W2Ru4IrPt in C2, Amm2 order by SG4 -> calculated E_gap 0.00 eV